Calculated properties

At the DD-RSH-CAM level, a F-on-Sb substitution in ordered AlSb0.75As0.25 in P-43m (an ordered alloy) shows a r_min(F–Al), charge state q = +2 of 1.85 Å, a F dopant offset from the lattice site at q = +2 of 1.19 Å, a r_min(F–Al), charge state q = 0 of 1.87 Å, a F dopant offset from the lattice site at q = 0 of 1.40 Å, a r_min(F–Al), charge state q = -2 of 1.74 Å and a F dopant offset from the lattice site at q = -2 of 1.31 Å.